Computed values

Task: estimate the transition-state theory on optB88-vdW//r2SCAN+rVV10 result for the reaction O-H* + Ru(EtCp)2 → O-Ru(EtCp)* + EtCpH (Ru(EtCp)2 = bis(ethylcyclopentadienyl)ruthenium) at a full inhibitor layer of dichlorodimethylsilane (bound by SiMe2Cl2 + H* → SiC2H6Cl* + HCl; 2.8 per nm²) on amorphous SiO2 surface with an OH density of 4.1 nm⁻² (lateral cell area 1.45 nm², under 10 Pa of gas) (remark: not checked against measurements; one patch of a glass that a learned potential made; the slab has a lower form; with estimated vibrations).
Answer: Arrhenius activation energy of the reaction from the adsorbed state (250 °C) 2.14 eV, log10 of the rate constant of the reaction from the adsorbed state in s⁻¹ (250 °C) -9.6, log10 of the reverse rate constant in s⁻¹ (250 °C) 9.1, Arrhenius activation energy of desorption of the gaseous product (250 °C) 0.83 eV, log10 of the rate constant of desorption of the gaseous product in s⁻¹ (250 °C) 9.8 and log10 of the reaction probability per collision (250 °C) -20.9

Task: estimate the transition-state theory on ωB97M-V//r2SCAN+rVV10 result for the reaction N-H* + Ru(EtCp)(NC4H4) → N-Ru(EtCp)* + pyrrole (Ru(EtCp)(NC4H4) = (ethylcyclopentadienyl)(pyrrolyl)ruthenium) at a full inhibitor layer of acetylacetone (enol) (bound by Hacac + NH2* → C5H7O2* + NH3; 3.4 per nm²), less one molecule per cell, on a-Si3N4 with 4.3 NH2/nm² and 4.3 NH/nm² (lateral cell area 1.16 nm², under 10 Pa of gas) (remark: not checked against measurements; its edge-sharing tetrahedra may be unusually reactive; one patch of a glass that a learned potential made; the slab has a lower form; with estimated vibrations).
Answer: Arrhenius activation energy of the reaction from the adsorbed state (250 °C) 2.74 eV, log10 of the rate constant of the reaction from the adsorbed state in s⁻¹ (250 °C) -14.1, log10 of the reverse rate constant in s⁻¹ (250 °C) 8.8, Arrhenius activation energy of desorption of the gaseous product (250 °C) 0.71 eV, log10 of the rate constant of desorption of the gaseous product in s⁻¹ (250 °C) 11.8 and log10 of the reaction probability per collision (250 °C) -23.5